HSE predicts that F on O's site next to Sc on Hf's site in monoclinic HfO2 (space group P21/c) (charge -1, spin 1/2, on the O site with 3 Hf at a mean 2.08 Å, about C1 symmetry, nucleus: Hf with 7 O at 2.04 to 2.24 Å, 3.54 Å from the atom with the most spin) (remark: hardly checked against measurements for such a metal; the orbital term is left out, and may be large; the isotropic part lacks core polarization) has a ¹⁷⁷Hf Fermi contact hyperfine interaction of 11.8 MHz and a ¹⁷⁷Hf anisotropic hyperfine parameter b (A∥ = a + 2b) of -0.35 MHz.